Simulation summary

Formula & Symmetry & Functional & Result \\
\hline
K3IrCl6 & P21/c, No. 14 & r²SCAN+rVV10 shifted to the HSE06 gap & refractive index at 589 nm approximately along c* 1.81; refractive index nb at 589 nm 1.81; n(589 nm) at 4° from the a axis 1.82 \\
SrYO & C2/m & r²SCAN+rVV10 & avg. Bader vol. (Sr) 45.9 Å^3; avg. Bader vol. (Y) 35.5 Å^3; avg. Bader vol. (O) 15.8 Å^3 \\